DFT results

Compound; Space group; Method; Result
HgCoCl4; P-42c; r2SCAN+U+rVV10; calculated electronic band gap 2.47 eV
PdCuSi; P4/nmm; r2SCAN; "ratio of absorption cross-section to particle volume for a small sphere suspended in water at wavelengths of 400 to 700 nm 23 μm²/μm³; ratio of absorption cross-section to particle volume for a small sphere suspended in water at wavelengths of 700 to 1350 nm 4.5 μm²/μm³"
ordered Ga0.5Al1.5O3; P-1; r2SCAN; "shear modulus 104 GPa; Young's modulus of elasticity 266 GPa; Poisson coefficient 0.28; ρ_calc 4.27 g/cm^3; bulk modulus of elasticity 198 GPa; universal anisotropy 0.80"
CrTeI; Pmmn; r2SCAN+rVV10; bulk modulus B 25 GPa
K3InAs2; Ibam; r2SCAN+rVV10; "m*_DOS (electrons) 0.16 m_e; conduction band effective density of states N_c at 300 K 1.6e+18 per cm³; energy separation between the two lowest conduction bands 1.18 eV; hole effective mass 2.7 m_e; valence-band density-of-states effective mass 3.9 m_e; effective density of states in the valence band at 300 K 1.9e+20 per cm³"
Ni6CuGa5; Cmmm; r2SCAN; mean atomic volume 11.7 A^3/atom
Sc2PdGe; Fm-3m; r2SCAN; "reflectivity at 450 nm 35 %; reflectivity at 550 nm 38 %; reflectivity at 633 nm 38 %; reflectivity at 650 nm 40 %"
Ca2RuPtN; P4/mmm; r2SCAN; "DOS at the Fermi level (SOC included) 0.40 per eV per atom; E_coh with spin-orbit coupling 4.68 eV atom⁻¹"